## tetragonal Rh-Cu compound Rh5Cu (P4/mmm), (103)-oriented surface
r²SCAN results
surface energy: 2.13 J/m2

## monoclinic Y2Cu3O6 (yttrium copper oxide) (C2/m)
r2SCAN+U results
formation energy from the elements: -2.15 eV per atom

## orthorhombic Mg4Mo6O15 (magnesium molybdenum oxide) (Fmm2)
r²SCAN results
modulus of rigidity: 91 GPa
elastic modulus (E): 224 GPa

## orthorhombic Ta-Nb compound TaNb (Cmmm), (010)-oriented surface
r²SCAN results
surface energy: 2.38 J/m2

## monoclinic Y7Cu16Sc8AsTe32 (Cm)
HSEsol results
magnetic moment: 0.00 μB per atom

## monoclinic Zn2Be8PoTe9 (Cm)
r2SCAN+rVV10 results
cell volume per atom: 23.7 A^3/atom

## CsSr6N12 (I4/mmm)
r2SCAN+rVV10 results
volumetric mass density: 4.17 g/cm³
E_hull (compound itself excluded from the hull): 38 meV atom⁻¹
cohesive energy of the solid: 4.34 eV per atom
D(EF): 0.20 per eV per atom

## tetragonal Ag3ScIn2Te6 (silver scandium indium telluride) (I-42d), (110)-oriented surface, slab: large
r2SCAN+rVV10 results
CO adsorption energy with the functional used in this calculation: -0.79 eV

## tetragonal Ag2TeF6 (P42/mnm)
HSE results
calculated bandgap: 3.98 eV

## orthorhombic LaRu2B2 (lanthanum ruthenium boride) (Fddd)
r2SCAN+rVV10 results
volumetric mass density: 8.03 g/cm³
E_hull (compound itself excluded from the hull): -56 meV atom⁻¹
cohesive energy of the solid: 6.62 eV per atom
D(EF): 0.38 per eV per atom

## Na3LiDy4Pd24O32 (Imm2)
r²SCAN results
volumetric mass density: 8.27 g/cm³
E_hull (compound itself excluded from the hull): 1 meV atom⁻¹

## tetragonal Ru2Nb3O10 (ruthenium niobium oxide) (P42/mnm), share: 10
HSE06 with 10% exact exchange results
HSE06 band gap with 10% exact exchange: 0.00 eV

## tetragonal Ba3CrO5 (barium chromium oxide) (I4/mcm)
r2SCAN+U results
modulus of rigidity: 38 GPa
elastic modulus (E): 99 GPa

## tetragonal GeSi2O6 (P42/mnm)
r2SCAN+rVV10 for the defects, against the other code's G0W0 band edges results
p-type pinning energy E_pin(p) − E_VBM(G₀W₀): 0.89 eV
n-type doping limit below the G0W0 CBM: 1.67 eV

## CaB4O7 (Pmn21)
HSE results
calculated min. direct gap: 8.90 eV
volumetric mass density: 3.35 g/cm³
E_hull (compound itself excluded from the hull): 18 meV atom⁻¹

## calcite-type CrBO3
r2SCAN+U results
bulk modulus B0: 214 GPa